First-principles data

Compound  Case  Method  Remark  out-of-plane IR intensity per cell [km/mol]
Si(111):H with one H on every atop site  band of the rock of CH3 bonded to N (mixed with the rock of CH3 bonded to C; the lower in wavenumber of 2 such; 6 modes per cell) at the reacting site after the step Si-H* + Hf(NEtMe)4 → Si-Hf(NEtMe)3* + HNEtMe, slab model with a cell area of 1.2 nm²  rev-vdW-DF2  not checked against measurements; the product may have lower forms  11